DFT results

* Ba2CoMoO6 in Fm-3m: r2SCAN+U bulk modulus 140 GPa
* trigonal La₂Pd₃PtAl₂ in P3m1, No. 156: r2SCAN volume 20.8 Å³/atom
* tetragonal CeTiGe in I4/mmm, No. 139: r2SCAN log moment slope with log volume 0.32, hydrostatic bulk modulus 73.1 GPa
* tetragonal Ca₂Pt₄Sn₃Bi in P4̄m2, No. 115: r2SCAN permittivity at 633 nm (ε1) -8.3, permittivity at 633 nm (ε2) 12
* monoclinic Ag₂Au₅Al₂ in C2/m, No. 12: r2SCAN mean Bader basin volume (Ag) 15.9 Å³, mean Bader basin volume (Au) 21.9 Å³, mean Bader basin volume (Al) 7.0 Å³
* Mg30ZnTiO32 in P4/mmm: r2SCAN+U shifted to the HSE06 gap computed onset above band gap 4.00 eV, onset of direct absorption at 10 per μm 6.35 eV, direct absorption at 589 nm 0.0091 per μm, efficiency of an ideal solar cell 0.5 μm thick by direct absorption 0.6 %
* orthorhombic CsNaPtP₂ in Cmcm, No. 63: r2SCAN+rVV10 shifted to the HSE06 gap refractive index at 589 nm (along a) 3.25, refractive index at 589 nm (along b) 4.29, refractive index at 589 nm (along c) 4.12
* orthorhombic Rb₂KCdCl₅ in Immm, No. 71: r2SCAN+rVV10 shifted to the HSE06 gap onset of direct absorption at 1 per μm 5.32 eV, computed onset above band gap 0.37 eV, onset of direct absorption at 10 per μm 6.05 eV, direct absorption at 589 nm 0.00 per μm, efficiency of an ideal solar cell 0.5 μm thick by direct absorption 0.0 %
* triclinic C₃₀H₂₈CuN₈O₆S₂ in P1̄, No. 2: r2SCAN+rVV10 elastic constant (C44) 3.0 GPa, elastic constant (C55) 6.5 GPa, elastic constant (C66) 7.7 GPa, elastic constant (C14) -0.1 GPa, elastic constant (C15) -0.3 GPa, elastic constant (C16) 5.8 GPa
* UBr4F in I4/m: HSE06 computed band gap 2.72 eV
* tetragonal Tl₂AgCuCl₄ in I4̄2m, No. 121: HSE06 computed least direct gap 2.49 eV, computed band gap with spin-orbit coupling 2.05 eV, computed least direct gap with spin-orbit coupling 2.19 eV
* La3RhGe in Pnma: r2SCAN computed band gap 0.00 eV
* tetragonal Nb₅GaP₂ in I4/mcm, No. 140: r2SCAN field gradient Vzz (Ga) 1.24 ×10²¹ V/m², field gradient's asymmetry (Ga) 0.00, quadrupole coupling size (Ga) 5.11 MHz, highest NQR line (Ga) 2.56 MHz, field gradient Vzz (P) 2.72 ×10²¹ V/m², field gradient's asymmetry (P) 0.10
* orthorhombic Ti₃Zn₂In₂ in Cmmm, No. 65: r2SCAN resistivity times mean free path along worst axis 56.7 ×10⁻¹⁶ Ω m²
* orthorhombic Tb₂SiO₄Se in Pbcm, No. 57: r2SCAN mean Bader basin volume (Tb) 14.2 Å³, mean Bader basin volume (Si) 2.7 Å³, mean Bader basin volume (O) 13.0 Å³, mean Bader basin volume (Se) 30.0 Å³
* tetragonal Ba₃Ge₂Te₆ in I4/mmm, No. 139: r2SCAN+rVV10 unscreened plasma energy of free electrons 3.24 eV, least unscreened plasma energy over polarisations 0.52 eV, lowest plasmon 12.67 eV, sunlight absorbed by an opaque piece 67 %, daylight through a 10 nm film 67 %, width of hyperbolic range 0.72 eV
* tetragonal La₂Cu₃InSn₄ in P4̄m2, No. 115: r2SCAN unscreened plasma energy of free electrons 2.65 eV, least unscreened plasma energy over polarisations 1.41 eV, lowest plasmon 12.92 eV, sunlight absorbed by an opaque piece 41 %, daylight through a 10 nm film 19 %, width of hyperbolic range 0.00 eV
* triclinic RbPrHP₃O₁₀ in P1̄, No. 2: r2SCAN energy of formation -2.60 eV/atom
* triclinic C₁₄H₁₅NO₅ in P1̄, No. 2: r2SCAN+rVV10 electrons per atom (filled shells, N 2p) 3.6, band centre from the valence band top (filled shells, N 2p) -6.27 eV
* monoclinic Cr₂Rh₅ in C2/c, No. 15: r2SCAN net moment 0.00 μB/atom
* rhombohedral TmCo₁₂B₆ in R3̄m, No. 166: r2SCAN shear modulus 114 GPa, Young's modulus 292 GPa, Poisson ratio 0.28, density 8.49 g/cm³, hydrostatic bulk modulus 218 GPa, universal anisotropy index 0.31
* orthorhombic Ba₃InAlSi₂ in Imm2, No. 44: r2SCAN elastic constant (C44) 21.2 GPa, elastic constant (C55) 13.3 GPa, elastic constant (C66) 30.9 GPa
* rhombohedral La₃Ir₇Ge₂ in R3̄m, No. 166: r2SCAN computed band gap 0.00 eV
* cubic Ca₂Ni₂₁B₆ in Fm3̄m, No. 225: r2SCAN mean Bader basin volume (Ca) 10.6 Å³, mean Bader basin volume (Ni) 10.9 Å³, mean Bader basin volume (B) 7.3 Å³
* tetragonal VCo₂Ga₃ in P4/mmm, No. 123: r2SCAN volume 12.6 Å³/atom
* tetragonal V₅Ge₂B in I4/mcm, No. 140: r2SCAN energy of formation -0.50 eV/atom
* tetragonal TaIr₄Al₃ in P4/mmm, No. 123: r2SCAN reflectance (450 nm) 41 %, reflectance (550 nm) 52 %, reflectance (633 nm) 50 %, reflectance (650 nm) 50 %
* orthorhombic Sr₃Pd₂Sn₉ in Immm, No. 71: r2SCAN volume 27.1 Å³/atom
* CaMn2O4 in I41/a: r2SCAN+U net moment 1.14 μB/atom
* NbPd14Sb in P4/mmm, 121Sb Mössbauer spectrum: r2SCAN isomer shift against InSb (Sb) 1.99 mm/s, quadrupole coupling (Sb) 2.10 mm/s, field gradient Vzz (Sb) -4.79 ×10²¹ V/m², field gradient's asymmetry (Sb) 0.00
* CaCu8In3 in R3m: r2SCAN interband ε2 (0.5 eV) 110, interband ε2 (0.75 eV) 54, interband ε2 (1 eV) 38, interband ε2 (1.25 eV) 26, interband ε2 (1.5 eV) 30, interband ε2 (2 eV) 24
* ZnAs2 in I4122: HSE06 computed least direct gap 1.49 eV, computed band gap with spin-orbit coupling 1.06 eV; vs experiment: ZnAs2 (P21/c): band gap 0.92 eV